CdGeP$_{2}$ chalcopyrite by HSE06 -> ΔH$_{f}$ -0.17 eV per atom; vs experiment: formation enthalpy -97.2 kJ/mol
Al$_{2}$IrPt (Cmme) by r²SCAN+SOC -> ΔH$_{f}$ -0.88 eV per atom
BPt$_{6}$Y$_{2}$ (Fm$\bar{3}$m) by SevenNet-l3i5 (machine-learned potential) -> ΔH$_{f}$ -0.99 eV per atom
Al$_{3}$As$_{2}$Bi$_{2}$Ga (Cm) by PBEsol -> ΔH$_{f}$ -0.10 eV per atom
Ag2CdSnS2Se2 (Fmm2) by optB86b-vdW (remark: doubtful: it includes the strain energy of another functional's geometry) -> ΔH$_{f}$ -0.34 eV per atom
AuNSr$_{6}$ (C2/m) by MS-B86bl (remark: doubtful: it includes the strain energy of another functional's geometry) -> ΔH$_{f}$ -0.32 eV per atom
ZrRuAuZn (I-4m2) by SCAN (remark: doubtful: it includes the strain energy of another functional's geometry) -> ΔH$_{f}$ -0.49 eV per atom
Cu$_{2}$GeS$_{2}$Te$_{2}$Zn (Fmm2) by LDA (remark: doubtful: it includes the strain energy of another functional's geometry) -> ΔH$_{f}$ -0.29 eV per atom
KBiF6 (P312) by PBEsol -> ΔH$_{f}$ -2.21 eV per atom
MoGeSi (P4/mmm) by optB88-vdW (remark: doubtful: it includes the strain energy of another functional's geometry) -> ΔH$_{f}$ -0.06 eV per atom
MgCu3S2Te2 (R3m) by PBEsol -> ΔH$_{f}$ -0.38 eV per atom
AlAs$_{2}$Ga$_{4}$P$_{3}$ (Imm2) by PBEsol -> ΔH$_{f}$ -0.40 eV per atom
In$_{3}$Ir$_{2}$Mg$_{3}$Rh (P$\bar{6}$2m) by LDA -> ΔH$_{f}$ -0.30 eV per atom
InLiSc$_{2}$ (Cmcm) by r2SCAN -> ΔH$_{f}$ -0.31 eV per atom
S$_{4}$Se$_{4}$TaTi$_{3}$ (P3m1) by HSE06+D3(BJ) -> ΔH$_{f}$ -1.22 eV per atom
PtS$_{3}$Si (C2/m) by rVV10 -> ΔH$_{f}$ -0.62 eV per atom